Simulation summary

Within a collision-limit estimate on PBE0-D3(BJ), the gas-phase reaction IrCp(CO)(PH3) → IrCp(PH3) + CO (remark: not checked against measurements; a species has a lower, rearranged form) is found to have a log10 of the upper limit to the high-pressure-limit rate constant (s⁻¹) at 200 °C of -15.3, a log10 of the upper limit to the high-pressure-limit rate constant (s⁻¹) at 300 °C of -9.4 and a log10 of the upper limit to the high-pressure-limit rate constant (s⁻¹) at 400 °C of -5.3. The reaction O-H* + MoCl5 → O-MoCl4* + HCl at a full inhibitor layer of hexanethiol (bound by HexSH + OH* → C6H13S* + H2O; 4.5 per nm²), less one molecule per cell, on amorphous Al2O3 surface bearing 7.2 OH groups per nm² (supercell area of 1.11 nm²) was studied in HSE06-D3(BJ)//r2SCAN+rVV10 (remark: not checked against measurements; one patch of a glass that a learned potential made; the slab has a lower form), where its apparent barrier (transition state vs. separated reactants) equals 0.62 eV, its barrier height measured from the adsorbed state equals 1.53 eV, its ETS(inhibited) − ETS(uninhibited), each at its best site equals 2.06 eV, its adsorbed-product state energy with respect to the isolated reactants equals -0.56 eV and its E(separated products) − E(separated reactants) equals -0.25 eV.